First-principles data

1. an O vacancy with added H near the interface of amorphous SiO2 on amorphous InGaZnO4 (model 2), 6.6 Å into the amorphous InGaZnO4 from interface 1: r2SCAN meta-GGA (remark: one site in one model; one charge is only metastable; the passivant doesn't stay bonded at the defect; the defect moves or rebonds away from this site; an unsure charge correction; its depth differs with its charge; the same calculation in HSE06 missed its lab check) transition level above valence band of amorphous InGaZnO4 (+3/+2) 4.10 eV, transition level above valence band of amorphous InGaZnO4 (+3/+1) 2.53 eV